Q: What does PBEsol give for neutral Y on the In site in B2 YIn in Pm-3m (32-atom cell)?
A: The density of electronic states g(E) within roughly 0.4 eV on either side of the Fermi level is 0.762 states/eV per atom.

Task: estimate the PBEsol result for K2IrBr6 in Fm-3m.
Answer: density of electronic states g(E) within roughly 0.4 eV on either side of the Fermi level 0.724 states/eV per atom

Task: estimate the MS-B86bl result for neutral interstitial Mo in ZrMoN2 in P-6m2 (32-atom cell).
Answer: density of electronic states g(E) within roughly 0.4 eV on either side of the Fermi level 0.434 states/eV per atom

Task: estimate the r2SCAN result for the (11-20) surface of MnSe in P6_3/mmc (7.5 Å film) (remark: not the ground state).
Answer: density of electronic states g(E) within roughly 0.4 eV on either side of the Fermi level 0.493 states/eV per atom, spin polarization near EF 29.78 % and max. atomic spin moment ms 4.194 Bohr magnetons

Task: estimate the HSE06 result for Zn substituting for Ti in Ti2AlC MAX phase in P63/mmc (1 in 16).
Answer: density of electronic states g(E) within roughly 0.4 eV on either side of the Fermi level 0.314 states/eV per atom

Task: estimate the HSE06 result for TiCu2Al in P63/mmc.
Answer: density of electronic states g(E) within roughly 0.4 eV on either side of the Fermi level 0.322 states/eV per atom

Task: estimate the PBEsol result for Au6Ag5Ge in C2/m.
Answer: density of electronic states g(E) within roughly 0.4 eV on either side of the Fermi level 0.286 states/eV per atom, modulus of rigidity (Hill average) 22.60 GPa, E_Hill 64.38 GPa, polycrystalline Poisson's ratio ν (Hill average) 0.424, longitudinal sound speed in the polycrystalline material 3.420 km s⁻¹ and vt (polycrystal) 1.240 km s⁻¹

Q: What does HSE12 give for Y2Ni3InGe4 in P-4m2?
A: The density of electronic states g(E) within roughly 0.4 eV on either side of the Fermi level is 0.267 states/eV per atom.

Q: What does PBEsol give for substitutional Cs on the K site in a sheet of KOsOCl4 (1 in 4)?
A: The density of electronic states g(E) within roughly 0.4 eV on either side of the Fermi level is 0.602 states/eV per atom, the spin polarization near EF is -19.52 % and the max. atomic spin moment ms is 0.275 Bohr magnetons.

Task: estimate the PBEsol result for ZrTi2MoGe2 in P4mm.
Answer: density of electronic states g(E) within roughly 0.4 eV on either side of the Fermi level 0.667 states/eV per atom, modulus of rigidity (Hill average) 70.39 GPa, E_Hill 184.1 GPa, C11 214.2 GPa, C12 152.9 GPa and C13 99.71 GPa

Q: What does r2SCAN give for substitutional Mo on the Ge site in Ni2Ge in P6_3/mmc (8.33% Mo)?
A: The density of electronic states g(E) within roughly 0.4 eV on either side of the Fermi level is 0.586 states/eV per atom.

Q: What does r2SCAN give for neutral O at an interstitial site in Ta4Nb3VC8 in P2/m (32-atom cell)?
A: The density of electronic states g(E) within roughly 0.4 eV on either side of the Fermi level is 0.333 states/eV per atom.

Q: What does HISS give for PtNi2Al3 in Pmmm?
A: The density of electronic states g(E) within roughly 0.4 eV on either side of the Fermi level is 0.279 states/eV per atom.

Q: What does HSE06 give for a neutral Pt vacancy in RhPtPdSn in Pmmm (32-atom cell)?
A: The density of electronic states g(E) within roughly 0.4 eV on either side of the Fermi level is 0.586 states/eV per atom.

Task: estimate the MVS result for ZrB12 in Fm-3m.
Answer: density of electronic states g(E) within roughly 0.4 eV on either side of the Fermi level 0.092 states/eV per atom

Task: estimate the HSE06 result for Ge substituting for Al in Zr6RhAl2 in P-62m (1 in 6).
Answer: density of electronic states g(E) within roughly 0.4 eV on either side of the Fermi level 0.768 states/eV per atom

Q: What does r2SCAN give for a neutral missing Ge atom in SrAu3Ge in C2/m (30-atom cell)?
A: The density of electronic states g(E) within roughly 0.4 eV on either side of the Fermi level is 0.339 states/eV per atom.

Q: What does PBEsol give for substitutional Ag on the Cu site (site 3 of 4) in Mg3Cu8Zn in Cm (1 in 24)?
A: The density of electronic states g(E) within roughly 0.4 eV on either side of the Fermi level is 0.371 states/eV per atom.

Q: What does r2SCAN give for Mo substituting for Ta in Ti5Ta in P-62m (1 in 6)?
A: The density of electronic states g(E) within roughly 0.4 eV on either side of the Fermi level is 1.322 states/eV per atom.

Q: What does PBEsol give for substitutional Cu on the Pd site in Co2Pd in I4/mmm (20% Cu)?
A: The density of electronic states g(E) within roughly 0.4 eV on either side of the Fermi level is 0.993 states/eV per atom, the spin polarization near EF is -59.62 %, the total spin magnetic moment of the cell is 17.9 Bohr magnetons and the max. atomic spin moment ms is 1.690 Bohr magnetons.

Task: estimate the mTASK result for ZrTa2Ru4Ga in C2/m.
Answer: density of electronic states g(E) within roughly 0.4 eV on either side of the Fermi level 0.570 states/eV per atom

Task: estimate the HSE06 result for AgAuIn2Te8 in P-1.
Answer: density of electronic states g(E) within roughly 0.4 eV on either side of the Fermi level 0.219 states/eV per atom

Task: estimate the r2SCAN result for a neutral missing Zn atom (14-fold site) in ScCu2Zn10 in P-1 (26-atom cell).
Answer: density of electronic states g(E) within roughly 0.4 eV on either side of the Fermi level 0.349 states/eV per atom

Q: What does LDA give for Mg2ZrPb in P4/mmm?
A: The density of electronic states g(E) within roughly 0.4 eV on either side of the Fermi level is 0.506 states/eV per atom.